We ran ωB97M-V//ωB97X-D3(BJ) on the Rh(PF3) + H⁻ channel of DEA to gaseous RhH(PF3) (remark: not checked against measurements) and found that its thermodynamic energy threshold E_thr at 0 K is 1.87 eV.